Relaxed structures from a DFT study of NH2NH adsorbed on Ru(10-15) precovered with 1.8 (Cp) per nm²

They can include metastable forms and reference structures, such as a clean host or a free molecule. Learned potentials proposed many of the starting structures, and made any amorphous part.

A slab (C15H18N2Ru100), relaxed in rev-vdW-DF2 with the first 50 atoms held:
135
Lattice="14.2115 0 0 -6.4626 11.9131 0 0 0 22.5" pbc="T T F"
Ru 7.378 0.919 6
Ru 6.086 3.301 6
Ru 4.793 5.684 6
Ru 3.501 8.067 6
Ru 2.208 10.449 6
Ru 0.273 0.148 6.134
Ru -1.02 2.53 6.134
Ru -2.312 4.913 6.134
Ru -3.605 7.296 6.134
Ru -4.897 9.678 6.134
Ru 4.793 1.058 6.804
Ru 3.501 3.441 6.804
Ru 2.208 5.824 6.804
Ru 0.916 8.206 6.804
Ru -0.377 10.589 6.804
Ru 11.899 0.287 6.937
Ru 10.607 2.67 6.937
Ru 9.314 5.053 6.937
Ru 8.022 7.435 6.937
Ru 6.729 9.818 6.937
Ru 2.208 1.198 7.607
Ru 0.916 3.581 7.607
Ru -0.377 5.963 7.607
Ru -1.669 8.346 7.607
Ru -2.962 10.729 7.607
Ru 9.314 0.427 7.741
Ru 8.022 2.81 7.741
Ru 6.729 5.192 7.741
Ru 5.437 7.575 7.741
Ru 4.144 9.957 7.741
Ru -0.377 1.338 8.411
Ru -1.669 3.72 8.411
Ru -2.962 6.103 8.411
Ru -4.254 8.485 8.411
Ru -5.547 10.868 8.411
Ru 6.729 0.567 8.544
Ru 5.437 2.949 8.544
Ru 4.144 5.332 8.544
Ru 2.852 7.714 8.544
Ru 1.559 10.097 8.544
Ru 11.25 1.477 9.214
Ru 9.957 3.86 9.214
Ru 8.665 6.242 9.214
Ru 7.372 8.625 9.214
Ru 6.08 11.008 9.214
Ru 4.144 0.706 9.348
Ru 2.852 3.089 9.348
Ru 1.559 5.471 9.348
Ru 0.267 7.854 9.348
Ru -1.026 10.237 9.348
Ru 8.665 1.607 10.006
Ru 7.373 4.016 10.013
Ru 6.112 6.381 10.028
Ru 4.794 8.763 10.007
Ru 3.497 11.145 10.02
Ru 1.574 0.855 10.134
Ru 0.274 3.235 10.134
Ru -1.019 5.608 10.118
Ru -2.311 7.999 10.13
Ru -3.605 10.38 10.114
Ru 6.077 1.756 10.797
Ru 4.785 4.144 10.783
Ru 3.495 6.523 10.796
Ru 2.204 8.903 10.781
Ru 0.91 11.291 10.779
Ru 13.167 0.975 10.932
Ru 11.864 3.381 10.931
Ru 10.587 5.734 10.939
Ru 8.01 10.516 10.931
Ru 9.294 8.144 10.952
Ru 3.476 1.885 11.647
Ru 2.184 4.283 11.645
Ru 0.898 6.638 11.632
Ru -0.427 9.016 11.607
Ru -1.693 11.417 11.631
Ru 10.585 1.115 11.724
Ru 9.286 3.457 11.684
Ru 6.697 8.269 11.727
Ru 5.413 10.646 11.701
Ru 7.987 5.855 11.853
Ru 0.889 2.015 12.314
Ru -1.704 6.812 12.321
Ru -2.977 9.174 12.331
Ru -4.258 11.562 12.314
Ru -0.431 4.405 12.442
Ru 7.957 1.274 12.462
Ru 6.651 3.588 12.471
Ru 5.365 6.011 12.475
Ru 4.121 8.366 12.459
Ru 2.833 10.795 12.557
Ru 12.532 2.154 13.108
Ru 10.06 7.014 13.061
Ru 7.452 11.719 13.126
Ru 5.457 1.438 13.231
Ru 4.184 3.817 13.226
Ru 11.18 4.572 13.182
Ru 2.914 6.176 13.229
Ru 1.561 8.53 13.24
Ru 8.72 9.379 13.158
Ru 0.251 10.936 13.241
N 8.601 5.86 13.918
H 8.687 3.836 14.245
N 9.285 4.675 14.406
C 0.043 3.81 14.647
H 7.88 6.17 14.582
H 1.123 3.675 14.728
C -0.604 5.079 14.67
C 3.324 10.254 14.743
H 9.586 0.559 14.847
H -0.081 6.033 14.761
H 4.404 10.16 14.841
C 2.631 11.503 14.751
C -0.941 2.77 15.009
C -2.012 4.887 15.047
H 6.344 8.925 15.123
C 2.378 9.185 15.114
C 7.192 9.608 15.108
C -4.865 10.403 15.145
C 1.226 11.261 15.123
C -5.766 11.565 15.131
C 12.002 3.453 15.194
C 7.091 11.061 15.154
C 8.554 9.217 15.302
C 1.081 9.822 15.281
H -3.795 10.471 15.337
H 9.478 4.779 15.414
H 1.025 0.635 15.469
H 6.211 11.587 15.531
H -0.665 1.9 15.608
H -2.542 5.637 15.642
H 8.907 8.244 15.642
H 7.11 0.074 15.7
H 11.166 3.002 15.73
H 2.693 8.313 15.691
H 0.242 9.356 15.796

A slab (C15H18N2Ru100), relaxed in rev-vdW-DF2 with the first 50 atoms held:
135
Lattice="14.2115 0 0 -6.4626 11.9131 0 0 0 22.5" pbc="T T F"
Ru 7.378 0.919 6
Ru 6.086 3.301 6
Ru 4.793 5.684 6
Ru 3.501 8.067 6
Ru 2.208 10.449 6
Ru 0.273 0.148 6.134
Ru -1.02 2.53 6.134
Ru -2.312 4.913 6.134
Ru -3.605 7.296 6.134
Ru -4.897 9.678 6.134
Ru 4.793 1.058 6.804
Ru 3.501 3.441 6.804
Ru 2.208 5.824 6.804
Ru 0.916 8.206 6.804
Ru -0.377 10.589 6.804
Ru 11.899 0.287 6.937
Ru 10.607 2.67 6.937
Ru 9.314 5.053 6.937
Ru 8.022 7.435 6.937
Ru 6.729 9.818 6.937
Ru 2.208 1.198 7.607
Ru 0.916 3.581 7.607
Ru -0.377 5.963 7.607
Ru -1.669 8.346 7.607
Ru -2.962 10.729 7.607
Ru 9.314 0.427 7.741
Ru 8.022 2.81 7.741
Ru 6.729 5.192 7.741
Ru 5.437 7.575 7.741
Ru 4.144 9.957 7.741
Ru -0.377 1.338 8.411
Ru -1.669 3.72 8.411
Ru -2.962 6.103 8.411
Ru -4.254 8.485 8.411
Ru -5.547 10.868 8.411
Ru 6.729 0.567 8.544
Ru 5.437 2.949 8.544
Ru 4.144 5.332 8.544
Ru 2.852 7.714 8.544
Ru 1.559 10.097 8.544
Ru 11.25 1.477 9.214
Ru 9.957 3.86 9.214
Ru 8.665 6.242 9.214
Ru 7.372 8.625 9.214
Ru 6.08 11.008 9.214
Ru 4.144 0.706 9.348
Ru 2.852 3.089 9.348
Ru 1.559 5.471 9.348
Ru 0.267 7.854 9.348
Ru -1.026 10.237 9.348
Ru 8.671 1.615 10.021
Ru 7.374 4.006 10.002
Ru 6.087 6.395 10.01
Ru 4.793 8.763 10.002
Ru 3.5 11.157 10.007
Ru 1.562 0.855 10.115
Ru 0.284 3.234 10.13
Ru -1.021 5.621 10.12
Ru -2.313 8 10.131
Ru -3.604 10.38 10.133
Ru 6.073 1.759 10.785
Ru 4.792 4.146 10.782
Ru 3.502 6.536 10.775
Ru 2.201 8.902 10.79
Ru 0.911 11.285 10.781
Ru 11.88 3.357 10.922
Ru 10.587 5.733 10.91
Ru 9.288 8.132 10.932
Ru 8.009 10.512 10.933
Ru 13.178 0.971 10.952
Ru 2.18 4.262 11.628
Ru 0.87 6.675 11.646
Ru -0.403 9.026 11.643
Ru -1.723 11.405 11.611
Ru 10.598 1.118 11.722
Ru 3.463 1.885 11.653
Ru 9.285 3.506 11.724
Ru 7.992 5.872 11.739
Ru 6.694 8.26 11.716
Ru 5.4 10.643 11.719
Ru 0.865 2.041 12.333
Ru -0.388 4.381 12.307
Ru -3.011 9.192 12.323
Ru -4.27 11.574 12.314
Ru 6.718 3.628 12.438
Ru -1.717 6.778 12.433
Ru 5.393 5.992 12.529
Ru 4.095 8.421 12.461
Ru 2.83 10.749 12.453
Ru 8.007 1.265 12.556
Ru 12.587 2.221 13.077
Ru 11.258 4.533 13.111
Ru 9.91 6.917 13.094
Ru 8.689 9.398 13.129
Ru 5.425 1.417 13.244
Ru 4.18 3.844 13.228
Ru 2.822 6.201 13.222
Ru 1.617 8.59 13.221
Ru 0.271 10.923 13.241
Ru 7.415 11.74 13.161
N 5.016 5.331 14.518
C 8.514 0.725 14.741
C 7.843 1.986 14.739
C -1.299 6.286 14.672
C -2.1 7.463 14.699
H 9.595 0.612 14.836
H 8.357 2.944 14.835
H -0.211 6.28 14.758
H -1.697 8.475 14.78
C -2.155 5.134 15.016
C -3.481 7.098 15.046
H 5.652 10.011 15.008
C 6.691 10.335 15.049
C 6.431 1.771 15.108
N 3.943 6.132 15.087
C 7.835 9.434 15.116
C 1.087 11.588 15.112
H 5.782 5.197 15.19
C 10.712 5.646 15.183
C -5.197 10.269 15.164
C -5.656 11.667 15.188
C 6.261 0.334 15.271
C 7.124 11.677 15.298
H 1.456 0.6 15.407
H 4.276 7.059 15.381
H 7.757 8.396 15.445
H -1.768 4.262 15.547
H -4.215 9.977 15.536
H 12.962 0.591 15.636
H -4.118 7.75 15.648
H 5.862 2.502 15.687
H 9.91 5.104 15.682
H 1.386 10.714 15.696
H -1.045 11.799 15.798
H 3.491 5.648 15.874

A slab (C15H18N2Ru100), relaxed in rev-vdW-DF2 with the first 50 atoms held:
135
Lattice="14.2115 0 0 -6.4626 11.9131 0 0 0 22.5" pbc="T T F"
Ru 7.378 0.919 6
Ru 6.086 3.301 6
Ru 4.793 5.684 6
Ru 3.501 8.067 6
Ru 2.208 10.449 6
Ru 0.273 0.148 6.134
Ru -1.02 2.53 6.134
Ru -2.312 4.913 6.134
Ru -3.605 7.296 6.134
Ru -4.897 9.678 6.134
Ru 4.793 1.058 6.804
Ru 3.501 3.441 6.804
Ru 2.208 5.824 6.804
Ru 0.916 8.206 6.804
Ru -0.377 10.589 6.804
Ru 11.899 0.287 6.937
Ru 10.607 2.67 6.937
Ru 9.314 5.053 6.937
Ru 8.022 7.435 6.937
Ru 6.729 9.818 6.937
Ru 2.208 1.198 7.607
Ru 0.916 3.581 7.607
Ru -0.377 5.963 7.607
Ru -1.669 8.346 7.607
Ru -2.962 10.729 7.607
Ru 9.314 0.427 7.741
Ru 8.022 2.81 7.741
Ru 6.729 5.192 7.741
Ru 5.437 7.575 7.741
Ru 4.144 9.957 7.741
Ru -0.377 1.338 8.411
Ru -1.669 3.72 8.411
Ru -2.962 6.103 8.411
Ru -4.254 8.485 8.411
Ru -5.547 10.868 8.411
Ru 6.729 0.567 8.544
Ru 5.437 2.949 8.544
Ru 4.144 5.332 8.544
Ru 2.852 7.714 8.544
Ru 1.559 10.097 8.544
Ru 11.25 1.477 9.214
Ru 9.957 3.86 9.214
Ru 8.665 6.242 9.214
Ru 7.372 8.625 9.214
Ru 6.08 11.008 9.214
Ru 4.144 0.706 9.348
Ru 2.852 3.089 9.348
Ru 1.559 5.471 9.348
Ru 0.267 7.854 9.348
Ru -1.026 10.237 9.348
Ru 8.671 1.62 10.007
Ru 7.379 4.005 10.007
Ru 6.083 6.388 10.025
Ru 4.796 8.766 10.011
Ru 3.499 11.154 10.002
Ru 1.566 0.845 10.114
Ru 0.275 3.23 10.133
Ru -1.019 5.609 10.123
Ru -2.301 7.991 10.115
Ru -3.598 10.391 10.128
Ru 6.083 1.763 10.791
Ru 4.793 4.138 10.777
Ru 3.492 6.526 10.786
Ru 2.203 8.912 10.786
Ru 0.91 11.287 10.799
Ru 13.188 0.982 10.929
Ru 11.881 3.35 10.937
Ru 10.59 5.758 10.918
Ru 9.29 8.127 10.926
Ru 8.004 10.518 10.948
Ru 3.475 1.879 11.636
Ru 2.159 4.255 11.612
Ru 0.884 6.65 11.643
Ru -1.686 11.429 11.617
Ru 10.568 1.115 11.715
Ru 9.276 3.497 11.735
Ru 8.004 5.868 11.722
Ru 6.717 8.276 11.721
Ru -0.39 9.042 11.653
Ru 5.406 10.64 11.716
Ru 0.908 2.032 12.318
Ru -0.41 4.367 12.33
Ru -3.006 9.207 12.306
Ru -4.277 11.533 12.332
Ru -1.712 6.804 12.376
Ru 8.005 1.265 12.46
Ru 6.709 3.587 12.465
Ru 4.092 8.421 12.456
Ru 2.796 10.78 12.479
Ru 5.422 6.034 12.554
Ru 12.601 2.136 13.129
Ru 11.282 4.593 13.11
Ru 9.987 6.973 13.126
Ru 8.728 9.348 13.078
Ru 4.154 3.775 13.238
Ru 2.841 6.187 13.247
Ru 1.604 8.606 13.218
Ru 7.427 11.725 13.158
Ru 5.443 1.46 13.281
Ru 0.358 10.896 13.298
C -1.734 6.9 14.604
C 5.919 5.481 14.746
C 5.265 6.749 14.74
N 5.972 0.126 14.789
H 6.999 5.35 14.834
H -0.85 7.506 14.833
H 5.786 7.703 14.836
H -2.272 11.145 14.812
C -1.73 5.451 14.855
H 4.991 11.073 14.932
H -0.807 4.901 15.047
C -3.094 7.363 14.969
C 5.81 11.788 14.995
C 12.091 1.319 15.078
C 4.941 4.443 15.114
C 3.85 6.553 15.108
C 0.157 0.783 15.226
C -0.803 1.897 15.194
C 11.169 5.029 15.259
C 3.659 5.119 15.269
C 10.321 6.217 15.292
H -3.299 8.373 15.328
C 7.174 11.464 15.286
H 11.145 1.778 15.367
H 6.626 0.508 15.479
H 1.211 0.896 15.478
N -1.564 11.403 15.516
H -0.569 2.873 15.619
H 7.55 10.496 15.62
H 5.222 3.566 15.703
H 3.297 7.298 15.684
H 10.937 4.104 15.789
H 2.811 4.68 15.794
H 9.349 6.243 15.787
H -1.209 10.525 15.921

A slab (C15H18N2Ru100), relaxed in rev-vdW-DF2 with the first 50 atoms held:
135
Lattice="14.2115 0 0 -6.4626 11.9131 0 0 0 22.5" pbc="T T F"
Ru 7.378 0.919 6
Ru 6.086 3.301 6
Ru 4.793 5.684 6
Ru 3.501 8.067 6
Ru 2.208 10.449 6
Ru 0.273 0.148 6.134
Ru -1.02 2.53 6.134
Ru -2.312 4.913 6.134
Ru -3.605 7.296 6.134
Ru -4.897 9.678 6.134
Ru 4.793 1.058 6.804
Ru 3.501 3.441 6.804
Ru 2.208 5.824 6.804
Ru 0.916 8.206 6.804
Ru -0.377 10.589 6.804
Ru 11.899 0.287 6.937
Ru 10.607 2.67 6.937
Ru 9.314 5.053 6.937
Ru 8.022 7.435 6.937
Ru 6.729 9.818 6.937
Ru 2.208 1.198 7.607
Ru 0.916 3.581 7.607
Ru -0.377 5.963 7.607
Ru -1.669 8.346 7.607
Ru -2.962 10.729 7.607
Ru 9.314 0.427 7.741
Ru 8.022 2.81 7.741
Ru 6.729 5.192 7.741
Ru 5.437 7.575 7.741
Ru 4.144 9.957 7.741
Ru -0.377 1.338 8.411
Ru -1.669 3.72 8.411
Ru -2.962 6.103 8.411
Ru -4.254 8.485 8.411
Ru -5.547 10.868 8.411
Ru 6.729 0.567 8.544
Ru 5.437 2.949 8.544
Ru 4.144 5.332 8.544
Ru 2.852 7.714 8.544
Ru 1.559 10.097 8.544
Ru 11.25 1.477 9.214
Ru 9.957 3.86 9.214
Ru 8.665 6.242 9.214
Ru 7.372 8.625 9.214
Ru 6.08 11.008 9.214
Ru 4.144 0.706 9.348
Ru 2.852 3.089 9.348
Ru 1.559 5.471 9.348
Ru 0.267 7.854 9.348
Ru -1.026 10.237 9.348
Ru 8.672 1.616 10.005
Ru 7.373 4.006 10.002
Ru 6.095 6.385 10.014
Ru 4.798 8.764 10.006
Ru 3.493 11.149 10.014
Ru 1.565 0.855 10.121
Ru 0.275 3.236 10.134
Ru -1.014 5.612 10.135
Ru -2.315 7.997 10.114
Ru -3.597 10.382 10.13
Ru 6.076 1.76 10.791
Ru 4.803 4.14 10.777
Ru 3.5 6.522 10.781
Ru 2.197 8.902 10.787
Ru 0.911 11.29 10.782
Ru 13.173 0.969 10.907
Ru 11.875 3.367 10.931
Ru 10.594 5.75 10.932
Ru 7.999 10.503 10.923
Ru 9.3 8.116 10.952
Ru 3.478 1.874 11.644
Ru 2.179 4.263 11.634
Ru 0.88 6.644 11.649
Ru -0.427 9.021 11.615
Ru -1.699 11.417 11.638
Ru 10.585 1.117 11.722
Ru 9.28 3.488 11.717
Ru 7.991 5.875 11.717
Ru 6.703 8.264 11.737
Ru 5.41 10.647 11.723
Ru -0.427 4.424 12.327
Ru -1.684 6.807 12.316
Ru -3.011 9.187 12.332
Ru -4.276 11.52 12.312
Ru 0.87 2.013 12.429
Ru 4.122 8.421 12.436
Ru 7.965 1.28 12.455
Ru 6.71 3.602 12.462
Ru 5.377 6.024 12.528
Ru 2.841 10.79 12.561
Ru 12.502 2.156 13.094
Ru 11.273 4.629 13.128
Ru 8.702 9.36 13.075
Ru 7.373 11.681 13.108
Ru 5.481 1.433 13.219
Ru 4.166 3.763 13.227
Ru 2.916 6.168 13.226
Ru 10.005 6.974 13.161
Ru 1.564 8.537 13.247
Ru 0.261 10.945 13.243
N 4.617 6.076 14.518
C 1.29 1.5 14.675
C 0.509 2.69 14.696
C 3.363 10.265 14.741
C 2.656 11.506 14.75
H 9.599 0.568 14.841
H 2.377 1.475 14.759
H 0.924 3.697 14.772
H 4.447 10.182 14.834
C 0.415 0.362 15.015
C -0.879 2.347 15.041
H 8.249 5.186 14.982
C 9.278 5.535 15.041
N 4.709 4.742 15.094
C 10.436 4.655 15.12
C 2.425 9.186 15.107
C 1.254 11.252 15.12
C 13.288 0.896 15.178
C -2.614 5.513 15.168
H 4.916 6.796 15.188
C -3.097 6.903 15.193
C 9.681 6.886 15.29
C 1.121 9.809 15.274
H 5.668 4.522 15.394
H -2.466 7.759 15.425
H 10.371 3.619 15.458
H -1.625 5.239 15.535
H -1.506 3.01 15.641
H 9.036 7.7 15.62
H -5.676 11.399 15.551
H 7.135 0.057 15.702
H 12.477 0.368 15.679
H 2.74 8.311 15.681
H 0.29 9.337 15.798
H 4.056 4.627 15.88
